tetragonal LaSc2S4Cl in #123 by GGA-PBEsol => harmonic mean of the directional hole effective masses 0.613 m0, Voigt–Reuss–Hill shear modulus 16.07 GPa, E_VRH 44.23 GPa, elastic modulus C11 95.71 GPa, elastic modulus C12 62.53 GPa
monoclinic gallium aluminum arsenide (GaAlAs2) in #8, +1% biaxial strain in the (001) plane by GGA-PBEsol => harmonic mean of the directional hole effective masses 0.168 m0, elastic strain energy 1.791 meV per atom, average of the two in-plane principal stresses (tension taken as positive) 1.254 GPa
orthorhombic yttrium scandium aluminum nitride (YScAl2N4) in #25, -2.25% biaxial strain in the (100) plane by GGA-PBE => harmonic mean of the directional hole effective masses 0.473 m0, elastic strain energy 16.89 meV per atom, average of the two in-plane principal stresses (tension taken as positive) -11.19 GPa
orthorhombic Zn4Te2SSe in #38 by PBE+D4+SOC => harmonic mean of the directional hole effective masses 0.185 m0
lanarkite-type lead oxymolybdate, -1% uniaxial strain along [010] by LAK => harmonic mean of the directional hole effective masses 1.901 m0
trigonal WMo3SeTe7 in #156 by r2SCAN+rVV10 => harmonic mean of the directional hole effective masses 1.340 m0
Ruddlesden-Popper distrontium stannate in #139, +2.4% biaxial strain in the (100) plane by GGA-PBEsol => harmonic mean of the directional hole effective masses 1.345 m0, average of the two in-plane principal stresses (tension taken as positive) 5.955 GPa
Pb2SbBr in P3m1, +0.75% biaxial strain in the (0001) plane by GLLB-SC (remark: doubtful) => harmonic mean of the directional hole effective masses 1.008 m0
monoclinic Cd2VAsO7 in #12, +1.8% shear strain between [100] and [010] by DFT-LDA (remark: doubtful: the k-points may have missed a band edge, or a crossing of bands) => harmonic mean of the directional hole effective masses 1.834 m0
tetragonal SrCd2PAs in #99 by RPBE (remark: doubtful) => harmonic mean of the directional hole effective masses 0.426 m0
rhombohedral indium gallium aluminum oxide (In2GaAlO6) in #146, at 4 GPa by GGA-PBEsol => harmonic mean of the directional hole effective masses 1.899 m0
trigonal SrSnCO in #156 by rev-vdW-DF2 (remark: doubtful: the gap is so narrow that the bands may be inverted) => harmonic mean of the directional hole effective masses 1.429 m0